DFT results

At the HSE06-D3(BJ)//r2SCAN+rVV10 with a ωB97M-V cluster correction level, the reaction O-B(OiPr)2* + H2O → O-B(OH)(OiPr)* + iPrOH (co-reactant's ligand exchange; following O-H* + B(OiPr)3 → O-B(OiPr)2* + iPrOH; the grafted B is bonded to one O of the surface) on (101) surface of α-cristobalite SiO2 with 4.9 Q³ silanols per nm² (A_cell = 1.63 nm²) (remark: r2SCAN+rVV10 missed its lab check on barriers) shows an energy barrier relative to the adsorbed reactants of 0.87 eV, a ΔE‡ relative to separated reactants of 0.27 eV, an E_a,rev (from adsorbed products) of 0.61 eV and an effective activation barrier E_eff (maximum height of any state above any preceding state, desorption included) of 1.15 eV.